DFT results

FeSe<sub>3</sub>Ta in P2<sub>1</sub>/m by r2SCAN+rVV10 → DOS at the Fermi level 0.097 per eV per atom
Nb12RuSn3 in Pmmm by r2SCAN → DOS at the Fermi level 0.78 per eV per atom